Computed values

| crystal | case | functional | result |
|---|---|---|---|
| pre-reaction complex of the gas-phase oxidative addition Pt(CH3)2 + SiH2Cl2 → Pt(SiH2Cl)(CH3)2Cl | singlet | ωB97X-D3(BJ) | length of the Si–Cl bond that is cleaved in the reaction 2.06 angstrom; bond order (Mayer) of the Si–Cl bond broken on going from reactants to products 1.15; d(Pt–Si) for the bond formed by the reaction 2.29 angstrom; Mayer bond index of the Pt-Si bond that the reaction creates 0.87; d(Pt–Cl) for the bond formed by the reaction 3.35 angstrom; Mayer bond index of the Pt-Cl bond that the reaction creates 0.04 |
| product complex of the gas-phase ligand exchange SiH2Cl2 + Al(N(CH3)2)3 → SiH2ClN(CH3)2 + Al(N(CH3)2)2Cl | singlet | ωB97X-D3(BJ) | length of the Si–Cl bond that is cleaved in the reaction 4.48 angstrom; bond order (Mayer) of the Si–Cl bond broken on going from reactants to products 0.00; length of the Al–N bond that is cleaved in the reaction 1.97 angstrom; bond order (Mayer) of the Al–N bond broken on going from reactants to products 0.63; d(Si–N) for the bond formed by the reaction 1.85 angstrom; Mayer bond index of the Si-N bond that the reaction creates 0.79 |
| transition state (TS) of SiCl(CH3)3(g) + cyclo[OSiH2OSiH2OSiH2OSiH2](g) → Si(CH3)3(OSiH2OSiH2OSiH2OSiH2Cl)(g) | singlet path; second reactant: a molecular model of a siloxane ring of four Si; surface modeled: silica | ωB97X-D3(BJ) | r_Si–Cl (breaking bond) 2.47 angstrom; bond order (Mayer) of the Si–Cl bond undergoing cleavage 0.57; r_Si–O (breaking bond) 1.71 angstrom; bond order (Mayer) of the Si–O bond undergoing cleavage 0.84; incipient Si–O bond distance 1.97 angstrom; Mayer bond order of the forming Si-O bond 0.49 |
| gaseous SiCl2(NMe3)⁺ | doublet, cation of: dichloro(trimethylamine)silicon | ωB97X-D3(BJ) | center–ligand internuclear distance R(Si–Cl) 2.010 angstrom; interatomic distance d(Si-N) 1.894 angstrom; Cl–Si–Cl angle 113 °; angle Cl-Si-N 106 ° |
| gas-phase association complex of MoCl5 and cyclo-(NHSiH2NHSiH2) preceding formation of Mo(NHSiH2NHSiH2Cl)Cl4 | doublet; second reactant: a molecular model of a silazane ring of two Si; surface modeled: silicon nitride | ωB97X-D3(BJ) | d(Si–Cl) for the bond formed by the reaction 3.21 angstrom; Mayer bond index of the Si-Cl bond that the reaction creates 0.06 |
| the first transition state in the aqueous cleavage of the Si-Cl bond of SiCl2(OH)-Cl by HF2⁻ | 3 further explicit waters, etchant at 1 mol/L, associative path; at this point: Si-F forms and H transfer | B3LYP-D4/C-PCM | length of the Si–Cl bond to the leaving group 2.072 angstrom; abs(ν_imag) 185 1/cm; Si···F distance for the bond being formed 2.343 angstrom; angle between the incoming and leaving groups at the reaction center 80 ° |
| TS(Co(CO)3 + SiH2Cl2 → Co(SiH2Cl)Cl(CO)3, gas-phase oxidative addition) | doublet path | ωB97X-D3(BJ) | r_Si–Cl (breaking bond) 2.23 angstrom; bond order (Mayer) of the Si–Cl bond undergoing cleavage 0.73; incipient Co–Si bond distance 2.47 angstrom; Mayer bond order of the forming Co-Si bond 0.51; incipient Co–Cl bond distance 2.24 angstrom; Mayer bond order of the forming Co-Cl bond 0.57 |
| the transition state of the gas-phase addition MoO2F2 + SiH2Cl2 → MoO(SiH2ClO)ClF2 | singlet path | ωB97X-D3(BJ) | r_Si–Cl (breaking bond) 2.37 angstrom; bond order (Mayer) of the Si–Cl bond undergoing cleavage 0.57; incipient Mo–Cl bond distance 2.47 angstrom; Mayer bond order of the forming Mo-Cl bond 0.67; incipient Si–O bond distance 1.84 angstrom; Mayer bond order of the forming Si-O bond 0.64 |
| transition state for the gas-phase reaction of SiCl3(CH2CH2CH3) with Si(NH2)4 to give Si(NH2)3(NHSiCl2(CH2CH2CH3)) and HCl | singlet path, step 1 of 2; second reactant: a molecular model of an amino group; surface modeled: silicon nitride | ωB97X-D3(BJ) | length of the Si–Cl bond that is cleaved in the reaction 2.95 angstrom; bond order (Mayer) of the Si–Cl bond broken on going from reactants to products 0.26; length of the H–N bond that is cleaved in the reaction 1.06 angstrom; bond order (Mayer) of the H–N bond broken on going from reactants to products 0.77; d(Si–N) for the bond formed by the reaction 1.82 angstrom; Mayer bond index of the Si-N bond that the reaction creates 0.94 |
| TS(RhCl(CO) + SiH2Cl2 → Rh(SiH2Cl)Cl2(CO), gas-phase oxidative addition) | singlet path, step 1 of 2 | ωB97X-D3(BJ) | length of the Si–Cl bond that is cleaved in the reaction 2.10 angstrom; bond order (Mayer) of the Si–Cl bond broken on going from reactants to products 0.96; d(Rh–Si) for the bond formed by the reaction 3.40 angstrom; Mayer bond index of the Rh-Si bond that the reaction creates 0.03; d(Rh–Cl) for the bond formed by the reaction 2.47 angstrom; Mayer bond index of the Rh-Cl bond that the reaction creates 0.33 |
| gaseous SiCl3(NEtMe)⁺ | doublet, cation of: trichloro(ethylmethylamino)silane | ωB97X-D3(BJ) | center–ligand internuclear distance R(Si–Cl) 1.994 angstrom; interatomic distance d(Si-N) 1.828 angstrom; smallest ∠(Cl–Si–Cl) 113 °; widest angle at silicon between two Si–Cl bonds 114 °; θ_min(Cl–Si–N) 103 °; largest Cl–Si–N bond angle 107 ° |
| TS of the protolysis SiCl4(g) + HCOOH(g) → SiCl3OCHO(g) + HCl(g) | singlet path | ωB97X-D3(BJ) | r_Si–Cl (breaking bond) 2.50 angstrom; bond order (Mayer) of the Si–Cl bond undergoing cleavage 0.56; r_H–O (breaking bond) 1.14 angstrom; bond order (Mayer) of the H–O bond undergoing cleavage 0.56; incipient Si–O bond distance 1.75 angstrom; Mayer bond order of the forming Si-O bond 0.84 |
| activated complex through which SiHCl3 and SiH3N(CH3)2 exchange ligands in the gas phase to form SiHCl2N(CH3)2 and SiH3Cl | singlet path | ωB97X-D3(BJ) | r_Si–Cl (breaking bond) 2.54 angstrom; bond order (Mayer) of the Si–Cl bond undergoing cleavage 0.43; r_Si–N (breaking bond) 1.98 angstrom; bond order (Mayer) of the Si–N bond undergoing cleavage 0.66; incipient Si–N bond distance 1.83 angstrom; Mayer bond order of the forming Si-N bond 0.84 |
| gas-phase TS connecting the reactants SiCl3(CH2CH2CH3) and Si(OCH3)(OSiH3)3 with the products SiCl2(OCH3)(CH2CH2CH3) and SiCl(OSiH3)3 | singlet path; second reactant: a molecular model of a methoxy group; surface modeled: silica | ωB97X-D3(BJ) | incipient Si–Cl bond distance 2.48 angstrom; Mayer bond order of the forming Si-Cl bond 0.50 |
| transition state (TS) of MoOCl4(g) + cyclo[OSiH2OSiH2](g) → MoO(OSiH2OSiH2Cl)Cl3(g) | singlet path; second reactant: a molecular model of a siloxane ring of two Si; surface modeled: silica | ωB97X-D3(BJ) | incipient Si–Cl bond distance 2.29 angstrom; Mayer bond order of the forming Si-Cl bond 0.71 |
| gas-phase transition state en route from MoO2Cl2 and SiH2Cl2 to the addition product MoO(SiH2ClO)Cl3 | singlet path | ωB97X-D3(BJ) | r_Si–Cl (breaking bond) 2.36 angstrom; bond order (Mayer) of the Si–Cl bond undergoing cleavage 0.58; incipient Mo–Cl bond distance 2.48 angstrom; Mayer bond order of the forming Mo-Cl bond 0.66; incipient Si–O bond distance 1.83 angstrom; Mayer bond order of the forming Si-O bond 0.66 |